Calculated properties

LAK run on La_Ta in the TaN(001)/a-SiO2/TaN(001) stack with 4.0 excess O per nm², electrode surface layer at interface 1, local coordination 5×N + 1×O, areal concentration 8.0×10¹³ cm⁻² (remark: one site in one model; includes another atom's leaving its site; only its sign was checked against measurements) finished: ΔΦ_B,n (> 0 when the effective work function increases) = -0.06 eV
PBEsol run on TiN(001)/m-HfO2(010)/TiN(001) stack with 7.5 excess O nm⁻² and an interstitial H, 3.9 Å into the electrode, measured from interface 2, 9.4×10¹³/cm² (remark: one site in one model; only metastable here; only its sign was checked against measurements) finished: ΔΦ_B,n (> 0 when the effective work function increases) = -0.03 eV
HSE06 run on Si-for-Ti substitution in amorphous HfO2 and amorphous SiO2 sandwiched between TiN(001) electrodes with 1.7 extra O per nm², in the electrode's outer plane at interface 1 (with the amorphous HfO2), at a site bonded to 5 N + 1 O, 8.6×10¹³ per cm² (remark: one site in one model; only its sign was checked against measurements) finished: ΔΦ_B,n (> 0 when the effective work function increases) = -0.10 eV